* SbVC2 (R3m), sheet, 2 layers: PBE+D3(BJ) cleavage energy E_cl 0.5 J/m²